Calculated properties

Q: What does r2SCAN+rVV10 give for a C atom (bonded to O and Mo; one of 5 alike) of intact adsorbed Mo(CO)6 on clean m-HfO₂(001) (coverage 0.95 per nm²) (remark: the surface is metastable, as it has a lower form; a bond of the surface opens)?
A: The bond length C-O is 1.14 Å, the bond length C-Mo is 2.06 Å and the height above the adsorbate-free surface's top heavy atom is 3.0 Å.

Q: What does PBEsol at r2SCAN's lattice give for the carbon–beryllium complex (CO–BeGa) in beta-gallium(III) oxide (charge +1, at a 4-fold site of Ga, 4-fold site of Ga and a 3-fold site of O, C1 symmetry)?
A: The bond length C-O (at the defect) is 1.272 Å and the mean distance from Be to 2 O neighbours (for the defect's Be) is 1.537 Å.

Task: estimate the r2SCAN+rVV10 result for a C atom (bonded to O and 2 C; one of 6 alike) of intact adsorbed In(acac)3 on surface-hydroxylated (0001) α-Al₂O₃ (areal density of bridging OH = 15.3 nm⁻²) (coverage 0.73 per nm²).
Answer: bond length C-O 1.27 Å, shortest bond length C-C 1.41 Å, longest bond length C-C 1.50 Å and height above the adsorbate-free surface's top heavy atom 3.0 Å

Task: estimate the PBEsol at r2SCAN's lattice result for the lanthanum–carbon complex (LaHf–CO) in HZO (HfZrO₄) (Pc) (polar orthorhombic phase, Hf and Zr in alternate (001) planes, charge -1, at a 4-fold site of O, C1 symmetry).
Answer: bond length C-O (at the defect) 1.528 Å

Q: What does r2SCAN+rVV10 give for a C atom (in C5HF6O2; bonded to O and 2 C, and to Ta of the surface; one of 2 alike) of reacted hexafluoroacetylacetone (enol) (split into C5HF6O2 (on Ta) and H (on Ta)) on bare θ-TaN(0001), ending in Ta (coverage 1.12 per nm²) (remark: the surface is metastable, as it has a lower form; other products may be lower)?
A: The bond length C-O is 1.46 Å, the bond length C-C is 1.49 Å, the bond length C-Ta (to the surface) is 2.13 Å and the height above the adsorbate-free surface's top heavy atom is 2.1 Å.

Q: What does r2SCAN+rVV10 give for a C atom (bonded to O and Co; one of 2 alike) of intact adsorbed dicobalt hexacarbonyl tert-butylacetylene on bare Ru(0001) (coverage 0.63 per nm²) (remark: partly dissociated, with a bond stretched by over 18%)?
A: The bond length C-O is 1.14 Å, the bond length C-Co is 1.75 Å and the height above the adsorbate-free surface's top heavy atom is 3.8 Å.

Task: estimate the r2SCAN+rVV10 result for a C atom (in C5HCuF6O2; bonded to O and 2 C; one of 2 alike) of the adsorbed product of the step O-H* + Cu(hfac)2 → O-Cu(hfac)* + Hhfac on α-cristobalite SiO₂(101) slab with single (Q3) silanols at a coverage of 4.9 nm⁻² (coverage 0.61 per nm²) (remark: the product may have lower forms).
Answer: bond length C-O 1.26 Å, shortest bond length C-C 1.39 Å, longest bond length C-C 1.54 Å and height above the adsorbate-free surface's top heavy atom 3.0 Å

Task: estimate the r2SCAN+rVV10 result for a C atom (in C5HF6O2; bonded to O and 2 C; one of 2 alike) of reacted hexafluoroacetylacetone (enol) (split into C5HF6O2 (on Zn) and H (on O)) on fluorinated wurtzite ZnO(101̄0) with 11.9 F per nm² (coverage 0.75 per nm²) (remark: the surface is metastable, as it has a lower form; other products may be lower).
Answer: bond length C-O 1.26 Å, shortest bond length C-C 1.40 Å, longest bond length C-C 1.54 Å and height above the adsorbate-free surface's top heavy atom 0.8 Å

Task: estimate the r2SCAN+rVV10 result for a C atom (in C5H7O2; bonded to O and 2 C; one of 2 alike) of reacted acetylacetone (enol) (split into C5H7O2 (on In) and H (on O)) on hydroxyl-terminated bixbyite In₂O₃(111) with 3.4 bridging OH groups per square nanometer (coverage 0.56 per nm²) (remark: other products may be lower).
Answer: bond length C-O 1.28 Å, shortest bond length C-C 1.40 Å, longest bond length C-C 1.50 Å and height above the adsorbate-free surface's top heavy atom 1.5 Å

Q: What does r2SCAN+rVV10 give for a C atom (bonded to O and 2 Co, and to N of the surface) of intact adsorbed dicobalt hexacarbonyl tert-butylacetylene on bare β-Si3N4(0001) (coverage 0.67 per nm²) (remark: the surface is metastable, as it has a lower form; partly dissociated, with a bond stretched by over 18%; at best metastable, as a reacted form is lower; a bond of the surface opens)?
A: The bond length C-O is 1.33 Å, the shortest bond length C-Co is 1.88 Å, the longest bond length C-Co is 2.31 Å, the bond length C-N (to the surface) is 1.41 Å and the height above the adsorbate-free surface's top heavy atom is 0.7 Å.